rev-vdW-DF2 gives the band of the symmetric C-H stretch of CH3 bonded to Si (3 modes per cell) at the reacting site before the step O-SiMe3* + ZnEt2 → O-ZnEt* + SiMe3Et (earlier: SiMe3(NMe2) binds at O-H and loses NMe2 as HNMe2) on α-cristobalite SiO2(101) with 4.9 single silanols per nm² (1.6 nm² cell) a mean length of the stretching bonds of 1.103 Å.